DFT results

A substitutional tin impurity (SnAu) in cubic gold in Fm3̄m was studied in r2SCAN + defect scattering theory, where its residual resistivity increase per at.% of defects, dilute limit equals 3.27 μΩ cm per at.%.

Within LAK + Landauer transport, P at the Σ7 (321) symmetric tilt boundary with a [1̄11] tilt axis in bcc molybdenum (substituting for Mo, 1.08 solute atoms per nm²) (remark: the same calculation in r2SCAN missed its lab check on pure metals' clean boundaries; may not be converged) is found to have an increase in resistance-area product over the clean boundary of 0.075 fΩ m², a Sharvin-corrected specific resistance of 0.877 fΩ m², a mean electron reflectivity of 50.1 % and a G/A (Landauer) of 0.5715 ×10¹⁵ S/m².

the H-elimination step cyclo[CH₂CH₂CH₂CH₂CH₂]* → cyclo[CH₂CH₂CH₂CH₂CH]* + H* on an Ir(111) slab was studied in r2SCAN+rVV10//rev-vdW-DF2 (remark: not checked against measurements), where its surface reaction energy ΔE, each adsorbate in its own cell equals -0.26 eV.

Within rev-vdW-DF2, a single P atom bound to the Al termination of γ-TiAl(110) (remark: this method missed its lab check) is found to have a formation energy (reference species: PH₃(g), H₂(g)) of -1.51 eV.

The etch step *Zr + *OH + HBr(g) → *Zr-Br + H2O(g) (HBr turning OH into H2O; once the site has reacted with 1 HBr) on m-ZrO₂(1̄11), clean surface (1.33 nm² cell) was studied in ωB97M-V//r2SCAN+rVV10 (remark: not checked against measurements), where its binding energy of the reactant on the surface before reaction (negative if bound) equals -0.45 eV, its ΔE (separated reactants → separated products) equals -0.33 eV, its energy change from the separated reactants to the products as adsorbed, desorption not included equals -0.80 eV and its product desorption energy equals 0.47 eV.

Within r2SCAN + Landauer transport, Cu at the (10-12)[1-210] symmetric tilt grain boundary in hcp Ru (substituting for Ru, 1.46 solute atoms per nm²) (remark: this method missed its lab check on pure metals' clean boundaries; may not be converged) is found to have an increase in resistance-area product over the clean boundary of -0.010 fΩ m², a Sharvin-corrected specific resistance of 0.535 fΩ m², a mean electron reflectivity of 48.2 % and a G/A (Landauer) of 0.9021 ×10¹⁵ S/m².

Within ωB97M-V/SMD//B3LYP-D4 with 12 explicit outer waters, the aqueous half-reaction [Ce(OH)4(H2O)2] + H⁺ + e⁻ ⇌ [Ce(OH)3(H2O)3] (remark: the method's mean absolute error on like measurements is 0.19 V) is found to have an E° vs SHE of 1.49 V.

Within transition-state theory on rev-vdW-DF2//r2SCAN+rVV10, the etch step *WCl3 + *Cl → WCl4(g) (the W is an adatom, and takes Cl from the terrace) on W(110) with 3.5 Cl/nm² on the terrace (1.13 nm² cell) (remark: not checked against measurements; a higher saddle may lie on the way; the products lie above the transition state) is found to have a log10(k [s⁻¹]) of the activated step at 25 °C of 3.6, a log10(k [s⁻¹]) of the activated step at 250 °C of 7.7 and a log10(k [s⁻¹]) of the activated step at 600 °C of 9.8.

An O atom (bonded to 3 In; 2.89 Å from the defect) at interstitial H (charge +1; as a hydroxyl; nearest metals Ga at 2.4 Å, Ga at 2.6 Å, In at 2.7 Å, In at 2.8 Å and Ga at 2.9 Å) in amorphous InGaZnO4 (cooled at 270 K/ps) was studied in r²SCAN (remark: not checked against measurements; a learned potential made the glass; without the cell's charged background, about 0.2 eV higher per unit of positive charge; with the core hole its sign may differ), where its O 1s XPS binding energy shift (initial-state approximation) referenced to the mean of all O sites in the defect-free film equals -0.38 eV and its defect-induced initial-state shift in the O 1s binding energy of the same atom equals 0.22 eV.

tetragonal YAg₂ in I4/mmm (r2SCAN structure) was studied in HSE06 + Boltzmann transport with a constant mean free path (remark: the same calculation in r2SCAN missed its lab check), where its apparent carrier conc. n_Hall at 295 K (from magnitude of avg. RH) equals 7.48 ×10²² cm⁻³ and its carrier Hall mobility normalised to a mean free path of 1 nm at 295 K equals 0.493 cm² V⁻¹ s⁻¹.

A C atom (in C2H7O2Si; bonded to 3 H and Si; one of 2 alike) of the adsorbed product of the step O-SiMe2(NMe2)* + H2O2 → O-SiMe2(OOH)* + HNMe2 (earlier: SiMe2(NMe2)2 binds at O-H and loses NMe2 as HNMe2) on α-cristobalite SiO2(101) with 4.9 single silanols per nm² (coverage 0.61 per nm²) was studied in r2SCAN+rVV10 (remark: the product may have lower forms), where its C–H bond length equals 1.09 Å, its C–Si bond length equals 1.84 Å and its z coordinate relative to the highest non-hydrogen atom of the slab without adsorbate equals 2.6 Å.

Within rev-vdW-DF2, the band of the symmetric Si-H stretch of SiH2 bonded to two Si (one mode per cell) at the reacting site after the step Si2H6(g) → Si2H5* + H* (at an adatom and the nearest rest atom (bare Si and bare Si)) on clean Si(111)-2×2 with adatoms (1.5 nm² cell) (remark: the product may have lower forms) is found to have a d_avg of the bonds involved in the stretching mode of 1.503 Å.

A Ga atom (bonded to 4 O; 2.88 Å from the defect) at an O vacancy holding one H (charge -1; as H on metal; the missing O was bonded to 1 In and 2 Ga; nearest metals In at 1.5 Å, Ga at 1.7 Å, Ga at 2.7 Å, Ga at 3.5 Å and In at 3.7 Å) in amorphous InGaO_x (In/Ga = 1/1) was studied in r²SCAN (remark: not checked against measurements; a learned potential made the glass; metals trap two of the electrons, and in HSE06 such forms are almost never as stable as charge +1; without the cell's charged background, about 0.2 eV higher per unit of positive charge; with the core hole its sign may differ), where its Ga 1s XPS binding energy shift (initial-state approximation) referenced to the mean of all Ga sites in the defect-free film equals 0.10 eV and its defect-induced initial-state shift in the Ga 1s binding energy of the same atom equals -0.04 eV.

rutile TiO2 ((111) film at +0.5% biaxial strain, space group C2/c) was studied in r2SCAN+rVV10 (remark: not checked against measurements; its symmetry isn't settled), where its average Ti bond length equals 1.957 Å, its shortest bond distance involving titanium equals 1.917 Å, its Ti effective coordination number equals 6, its maximum deviation of titanium from its ideal crystallographic position equals 0.05 Å and its maximum deviation of oxygen from its ideal crystallographic position equals 0.01 Å.

Within B2GP-PLYP-D3(BJ)//ωB97X-D3(BJ), the gas-phase dissociative electron attachment e⁻ + GeMe3(vinyl) → GeMe2(vinyl) + CH3⁻ (remark: not checked against measurements) is found to have a minimum energy thermochemically required for the reaction at 0 K of 3.39 eV.

A Zn atom (bonded to 3 O; to 4 O without the defect; 1.57 Å from the defect) at an O vacancy (charge 0; the missing O was bonded to 1 Ga and 3 Zn; nearest metals Zn at 1.3 Å, Zn at 1.6 Å, Zn at 1.8 Å, Ga at 2.3 Å and Zn at 3.3 Å) in amorphous Ga-Zn oxide (Ga:Zn = 1:5) was studied in LAK on r2SCAN geometries (remark: such values missed their lab check; a learned potential made the glass), where its C_Q (e²qQ/h) of ⁶⁷Zn equals 10.7 MHz.

Within PBEsol on r2SCAN+rVV10 geometries, a slab model of the orthorhombic Pca21 Hf₀.₅Zr₀.₅O₂ (111) surface (free-standing, 5 cation layers) (polar axis c, Hf and Zr in alternate planes, with 3 NH3 taken up on each face per 45 Å² cell) (remark: not checked against measurements; sensitive to the arrangement of H) is found to have a ΔE_vac (P+ surface minus P− surface) of -1.20 eV.

Within RPBE, a C dangling bond (backed by three Si) near the interface of SiO2 on the polar faces of 4H-SiC (0.8 Å into the 4H-SiC from interface 2, the C face, (000-1), of 4H-SiC against SiO2, total charge 0, reaction: C-H + HF → C-F + H2) (remark: one path at one site in one model; not checked against measurements) is found to have a relative energy of the initial configuration (zero: neutral passivated defect alone + gaseous HF) of 0.28 eV, a transition-state energy relative to the isolated neutral passivated site and gas-phase HF of 5.60 eV, a final-state energy minus the summed energies of the separate neutral passivated site and gas-phase HF molecule of 2.50 eV and a reaction energy at infinite separation of reactants and products of 2.12 eV.

Within r²SCAN, a Ga atom (bonded to 4 O; to 5 O without the defect; 3.84 Å from the defect) at an O vacancy (charge +2; the missing O was bonded to 2 In, 1 Ga and 1 Zn; nearest metals Ga at 2.1 Å, In at 2.3 Å, Zn at 2.5 Å, In at 2.7 Å and Ga at 3.6 Å) in non-crystalline In–Ga–Zn oxide with [In]:[Ga]:[Zn] = 1:3:2 (remark: not checked against measurements; a learned potential made the glass; includes a lasting rearrangement of the glass; without the cell's charged background, about 0.2 eV higher per unit of positive charge; with the core hole its sign may differ) is found to have a Ga 1s XPS binding energy shift (initial-state approximation) referenced to the mean of all Ga sites in the defect-free film of -0.46 eV and a defect-induced initial-state shift in the Ga 1s binding energy of the same atom of 0.06 eV.

Within r²SCAN, a substitutional germanium impurity (GeNb) in body-centered cubic columbium (remark: the same calculation in PBEsol missed its lab check) is found to have an isotropic elastic dipole (positive for lattice expansion) of -4.2 eV.

Within LAK on r2SCAN geometries, a Zn atom (neighbours O at 1.87, 1.91 and 1.92 Å; nearest metal Ga at 2.84 Å; 2.53 Å from the defect) at an O vacancy holding one H (charge 0; as H on metal; the missing O was bonded to 2 Ga and 1 Zn; nearest metals Zn at 1.9 Å, Ga at 2.0 Å, Ga at 2.0 Å, Zn at 2.5 Å and Ga at 3.3 Å) in amorphous GaZnO_x (Ga/Zn = 1/2) (remark: a learned potential made the glass; it may ionize in a larger cell; this form is never the stable one in HSE06) is found to have a s-like net spin within the atom's PAW radius of 0.010 electrons, a p component of the local spin magnetization in the PAW sphere of 0.028 electrons and a net spin of d character in the atom's projector augmented-wave sphere of 0.015 electrons.

gaseous MoH⁻ (quintet, anion of: molybdenum monohydride) was studied in ωB97X-D3(BJ) (remark: a ground state's spin is unsure), where its stockholder (Hirshfeld) charge on Mo equals -0.75 e, its stockholder (Hirshfeld) charge on H equals -0.25 e, its Hirshfeld ρs(Mo) equals 4.00 and its Hirshfeld ρs(H) equals 0.00.

A regular Si-Si bond with added 2 F (charge 0; 0.6 Å into the Si from the interface; nearest its centre are Si at 1.3 Å, O at 1.6 Å and O at 1.6 Å) in a stack of Si(001)–SiO₂ interface model 3 was studied in PBEsol on HSE06 geometries (remark: atoms' shifts narrowly missed their lab check; one small model of the interface; atoms move off their sites), where its change in initial-state Si 2p binding energy caused by the defect at one atom 4.9 Å from its centre equals -0.01 eV, its change in initial-state O 1s binding energy caused by the defect at one atom 5.0 Å from its centre equals -0.11 eV and its change in initial-state Si 2p binding energy caused by the defect at one atom 5.4 Å from its centre equals -0.05 eV.

Within RPBE//rev-vdW-DF2, C₂H₂* → 2 CH* on Si-terminated NbSi₂(101̄2) (remark: not checked against measurements) is found to have a surface reaction energy ΔE, each adsorbate in its own cell of -0.22 eV.